Compound & Case & Theory & As partial atomic charge (Hirshfeld) [e] & Hirshfeld partial charge on each Me ligand [e] & Hirshfeld partial charge of the isopropoxo ligand [e] \\
\hline
gaseous AsMe2(OiPr) & name: isopropoxydimethylarsine & ωB97X-D3(BJ) & 0.25 & -0.04 & -0.17 \\